Simulation summary

- KHg(CN)2Cl·H2O (Pnma): HSE06 calculated Eg 4.19 eV